DFT results

a single Na atom adsorbed on Cu(100) was studied in r2SCAN+rVV10, where its nearest Cu neighbor distance at the minimum-energy binding site equals 2.94 angstrom, its adatom z coordinate at its ground-state site, with the clean surface's topmost atom at z = 0 equals 2.33 angstrom, its net atomic charge from Bader analysis at the most stable site equals 0.82 e and its size of the adatom's Hirshfeld spin moment at its lowest-energy binding site equals 0.00 μ_B.